At the r2SCAN level, V_O× (site 1 of 5) in Ca₂CrPO₇ (Cm) (33-atom cell) shows a net spin moment of the cell of 5 μB.
According to HSE06, Sr_K× in K₂SrZn₂S₄ (C2/m) (27-atom cell) has a calculated widest gap near the Fermi level of 3.052 eV and a calculated gap between filled and empty levels of 0.000 eV.